DFT results

| Formula | System | Method | Remark | Result |
|---|---|---|---|---|
| MoO* dissociation to Mo* and O* on the Si-terminated Mo5Si3(110) surface | - | r2SCAN+rVV10//rev-vdW-DF2 | this method puts whole depositions too far uphill | ΔE of reaction with adsorbates at infinite separation 0.09 eV |
| amorphous Al2O3 with an unpassivated surface | ligand transfer O* + SO2Cl2 → O-SO2Cl* + Cl*, which hands Cl to a top Al atom (originally bonded to 3 O), surface unit cell of 1.11 nm² | r2SCAN+rVV10 | one patch of a glass that a learned potential made | new Cl–Al bond length in the product 2.11 Å; new S–O bond length in the product 1.50 Å |